First-principles data

According to MVS, MgNi2Te3 (P6322) has a calculated E_g of 0.00 eV.
According to PET-OMat-S (machine-learned potential), a (1 0 0) slab of MgCu2GeSe4 (I-42m) (8.6 Å thick) has a surface energy γ of 0.70 J/m^2.
According to PBEsol, substitutional P on the S site in Pb2SnSTe2 (P-3m1) (sublattice concentration 1/4) has a calculated E_LUMO − E_HOMO of 0.000 eV.
At the r²SCAN+SOC level, a neutral vacant N site (next to 1 Sc and 5 Y) in Y3Sc2GaN6 (Cm) (36 atoms per supercell, pure elements as reference) shows an E_f of 4.22 eV.
At the PBEsol level, Ni substituting for Pt (8-fold site) in YPt3As (I4mm) (1 in 15) shows a ΔE_sub of 0.22 eV.
At the PET-OMAD-S (machine-learned potential) level, a neutral Ga antisite on the Sc site (8-fold site) in Sc4PdCu2Ga (R-3m) (32 atoms per supercell, pure elements as reference) shows an E_f of 0.66 eV.
According to HSE06, a (10-10) slab of ScHf2Rh4Zn (R-3m) (3.9 Å thick) has a calculated E_g of 0.00 eV.
At the PBEsol level, the (10-10) surface of PdAuIn2 (P-3m1) (14.5 Å film) shows a surface energy γ of 0.81 J/m^2.
At the PBEsol level, a (10-10) slab of Ti2ZnN (P63/mmc) (5.2 Å thick) shows a density of states N(E) averaged over approximately E_F ± 0.2 eV of 0.809 states/eV per atom.
According to PBEsol, a (0 0 1) slab of Fe2Ir (Cmcm) (8.0 Å thick) (remark: not the ground state; doubtful) has a net magnetization of 0.78 Bohr magnetons per atom.
According to HLE17, a (10-10) slab of In2AlAs3 (P63mc) (10.9 Å thick) has an ionization potential of 6.10 eV.
According to PET-OMat-S (machine-learned potential), a neutral vacant Ge site (site 5 of 7) in ordered Ge3.5Si1.5C2 (Cm) (42 atoms per supercell, pure elements as reference) has an E_f of -1.28 eV.
At the PBEsol level, a (1 1 0) slab of CaPtPdIn (F-43m) (7.1 Å thick) shows a WF of 3.49 eV.
According to HSE06, a (1 1 0) slab of FePt4 (I4/m) (8.7 Å thick) has a WF of 5.10 eV.
At the PBEsol level, a (1 0 0) slab of Sn2MnTe4 (C2/m) (6.8 Å thick) shows a density of states N(E) averaged over approximately E_F ± 0.2 eV of 0.407 states/eV per atom, a spin polarization near the Fermi level of 36.49 % and a largest atomic spin magnetic moment of 3.663 μB.
At the rVV10 level, a sheet of MnSeTe (P3m1) (2 ML) (remark: doubtful) shows a WF of 4.67 eV.
At the r2SCAN level, a neutral S self-interstitial in LaAuS2 (Pc) (32 atoms/cell) shows a maximum host-atom displacement of 0.986 Å.
According to MACE-MPA-0 (machine-learned potential), a neutral vacant Sr site in SrIrNiZn (R3m) (32 atoms per supercell, pure elements as reference) has an E_f of 2.61 eV.
According to LDA, a neutral vacant O site (site 1 of 3) in ordered KTa0.5Nb0.5O3 (Imm2) (30 atoms per supercell, pure elements as reference) (remark: doubtful: it includes the strain energy of another functional's geometry) has an E_f of 5.91 eV.
At the PBEsol level, a neutral H interstitial defect in TiCu3S4 (P-43m) (32 atoms per supercell, pure elements as reference) shows an E_f of -0.08 eV.
According to HISS, a (0 1 0) slab of Hf3Pd2NiGaAl2 (Amm2) (18.2 Å thick) has a WF of 4.19 eV.
At the r2SCAN level, a (11-20) slab of ZnInAsSe (R3m) (8.3 Å thick) shows an E_vac − E_CBM of 3.88 eV.
At the PBEsol level, a neutral vacant Ir site in Zr2IrCo (R-3m) (32 atoms per supercell, pure elements as reference) shows an E_f of 2.09 eV.
According to HSE06, a (1 0 0) slab of ordered Ta3W0.5Mo0.5 (I4/mmm) (6.9 Å thick) has a density of states N(E) averaged over approximately E_F ± 0.2 eV of 0.977 states/eV per atom.
At the PET-MAD-S 1.6 (machine-learned potential) level, the (11-20) surface of AgGaTe2 (R3m) (6.7 Å film) shows a surface energy γ of 0.20 J/m^2.
According to r2SCAN, a (0 1 0) slab of Ti3Ir (Immm) (6.6 Å thick) has a WF of 4.46 eV.
According to vdW-DF3-opt2, Ag2Al2S3Te (C2) has a calculated largest energy gap near the Fermi level of 1.469 eV and a calculated E_LUMO − E_HOMO of 1.469 eV.
At the LDA level, a (1 0 0) slab of WCo2Pt (I-4m2) (7.3 Å thick) (remark: doubtful: it includes the strain energy of another functional's geometry) shows a surface energy γ of 3.48 J/m^2.
According to HSE06, a (1 0 0) slab of YCo2Si2 (I4/mmm) (7.7 Å thick) has a density of states N(E) averaged over approximately E_F ± 0.2 eV of 0.439 states/eV per atom.
At the r2SCAN level, substitutional Sc on the Ta site in cubic Laves phase TaCr2 (sublattice concentration 1/8) shows a density of states N(E) averaged over approximately E_F ± 0.4 eV of 0.777 states/eV per atom.
At the r²SCAN-L level, substitutional In on the Ni site in Ni3Si (Pm-3m) (sublattice concentration 1/24) (remark: doubtful: it includes the strain energy of another functional's geometry) shows a ΔE_sub of 2.02 eV.
According to r²SCAN+D3(BJ)-ATM+SOC, substitutional Ru on the Ir site in Ir2CuZn5 (I4/mmm) (sublattice concentration 1/8) (remark: doubtful: it includes the strain energy of another functional's geometry) has a ΔE_sub of 0.26 eV.